Calculated properties

[HSE06 with spin–orbit coupling] Ga2AlAsTe3 in Cm: relaxation-time-normalized electrical conductivity of the undoped crystal at 600 K = 0.0040 ×10¹⁸ per Ω m s, relaxation-time-normalized electrical conductivity of the undoped crystal at 900 K = 0.093 ×10¹⁸ per Ω m s
[r2SCAN with spin–orbit coupling] Cu2MgSiSe2S2 in Fmm2: σ_aa/τ at zero doping and T = 900 K = 0.00031 ×10¹⁸ per Ω m s, σ_b/τ (undoped, 900 K) = 0.00024 ×10¹⁸ per Ω m s, conductivity-to-relaxation-time ratio (undoped, c direction, 900 K) = 0.00023 ×10¹⁸ per Ω m s
[HSE06 with spin–orbit coupling] arsenic triselenide in C2/m: relaxation-time-normalized electrical conductivity of the undoped crystal at 600 K = 0.00088 ×10¹⁸ per Ω m s, relaxation-time-normalized electrical conductivity of the undoped crystal at 900 K = 0.039 ×10¹⁸ per Ω m s
[HSE06 with spin–orbit coupling] NiN2Se2 in C2/m: relaxation-time-normalized electrical conductivity of the undoped crystal at 300 K = 0.024 ×10¹⁸ per Ω m s, relaxation-time-normalized electrical conductivity of the undoped crystal at 600 K = 1.0 ×10¹⁸ per Ω m s, relaxation-time-normalized electrical conductivity of the undoped crystal at 900 K = 4.0 ×10¹⁸ per Ω m s